Calculated properties

When Ti2Mo2Cu (I4/mmm) is calculated with PBEsol, the D(E) averaged from about 0.2 eV below to about 0.2 eV above E<sub>F</sub> is 0.996 states/eV per atom, the shear modulus (VRH average) is 76.36 GPa, the Young's modulus (Voigt–Reuss–Hill average) is 201.0 GPa, the C11 is 312.3 GPa, the C12 is 136.7 GPa and the C13 is 128.8 GPa.